First-principles data

[DFT (LDA)] B1 silver monochloride(0 0 1), slab thickness = 14.0 Å: electron affinity = 5.06 eV [measured: AgCl (Fm-3m): electron affinity = 3 eV]
[DFT-PBEsol] cubic boron nitride(1 1 0), slab thickness = 7.7 Å: electron affinity = 4.28 eV [measured: BN (cubic, F-43m): electron affinity = -0.3 eV]
[DFT-PBEsol] Ca3NAs (Pnma), (001) surface, 13.3 Å film: electron affinity = 1.50 eV
[r2SCAN+D3(BJ)] WZ aluminium arsenide(11-20), slab thickness = 8.0 Å: electron affinity = 3.82 eV [measured: AlAs (F-43m): electron affinity = 3.5 eV (approximate value)]
[DFT-PBE] W4S3O5, neutral O vacancy (site 4 of 4) in a sheet, 36-atom cell (remark: doubtful): electron affinity = 4.22 eV
[rSCAN] WSeTe, 2D form (remark: doubtful): electron affinity = 4.17 eV
[optB88-vdW] lithium gallium diselenide (LiGaSe2) (R3m), (11-20) slab, slab thickness = 8.1 Å: electron affinity = 4.46 eV
[DFT-PBE] zirconium titanate (ZrTiO4) (P2_1), (0 0 1) slab, slab thickness = 5.1 Å: electron affinity = 1.88 eV
[HSE06@PBE] BiInSe3, 2D form (remark: doubtful): electron affinity = 4.42 eV
[DFT-PBE] β-trisilicon tetranitride(0001), slab thickness = 4.4 Å: electron affinity = 4.59 eV [measured: Si3N4 (amorphous): electron affinity = 2.1 eV]
[DFT-PBE] BaNCSCl(0 1 0) (P2_1/m), slab thickness = 4.6 Å: electron affinity = 2.08 eV
[DFT-PBEsol] Zn2SeTe(11-20) (P3m1), slab thickness = 4.1 Å: electron affinity = 3.06 eV
[DFT (LDA)] GaAlAsSb(11-20) (R3m), slab thickness = 4.1 Å: electron affinity = 3.95 eV
[DFT-PBE] hafnium titanate (HfTiO4) (P2_1/m), (0 1 0) slab, slab thickness = 5.5 Å: electron affinity = 3.71 eV
[DFT-PBE] InAlAsSb(11-20) (R3m), slab thickness = 4.3 Å: electron affinity = 3.65 eV
[DFT-PBEsol] In2GaAs3 (P3m1), (11-20) surface, 8.4 Å film: electron affinity = 4.00 eV
[r2SCAN+D3(BJ)-ATM] Hf3Zr2S9Se (Cm), sheet, 2 layers: electron affinity = 5.21 eV
[HSE06@PBE] A-lanthanum sesquioxide(0001), slab thickness = 12.1 Å: electron affinity = 1.03 eV [measured: La2O3 (P-3m1): electron affinity = 1.9 eV]
[DFT (LDA)] MnP2GeSe6 (C2), sheet, 2 layers: electron affinity = 4.51 eV
[PBE+D3] SnSSe (C2/m), 2D form, 2 monolayers: electron affinity = 5.29 eV
[rev-vdW-DF2] CdZnSe2(11-20) (P3m1), slab thickness = 8.3 Å: electron affinity = 4.34 eV
[PBE0@PBE] calcium carbodiimide (CaCN2) (R-3m), (11-20) slab, slab thickness = 7.4 Å: electron affinity = 1.01 eV
[SCAN] wurtzite magnesium telluride(10-10) (P6_3mc), slab thickness = 7.9 Å: electron affinity = 3.03 eV
[PBE+D3(BJ)] As2Se3 (C2/m), sheet, 2 layers: electron affinity = 4.39 eV
[HSE06@PBE] orthorhombic tridymite (silicon(IV) oxide) (C222_1), (1 1 0) slab, slab thickness = 4.4 Å: electron affinity = 2.44 eV [measured: SiO2 (phase not stated): electron affinity = 0.9 eV]
[PBE+D3(BJ)] Bi2Sb2SeTe5 (P2/m), 2D form, 2 monolayers: electron affinity = 4.47 eV
[DFT (r2SCAN)] Pb2Ge6S3Se5, 2D form: electron affinity = 3.74 eV
[PBE+U] titanium(IV) oxide(B), (1 0 0) slab, slab thickness = 11.6 Å: electron affinity = 3.80 eV [measured: TiO2 (phase not stated): electron affinity = 4.1 eV]
[PBE+D3(BJ)] BiSbSe2Te (R3m), sheet, 1 layer: electron affinity = 4.66 eV
[DFT (r2SCAN)] SiGe(0 0 1) (C2/m), 6.7-Å-thick slab passivated with hydrogen: electron affinity = 3.46 eV
[DFT (r2SCAN)] Ca2OsH6(1 1 1) (Fm-3m), slab thickness = 4.1 Å: electron affinity = 0.79 eV
[r2SCAN+rVV10] α-plumbous oxide, 2D form, 1L nanosheet: electron affinity = 1.78 eV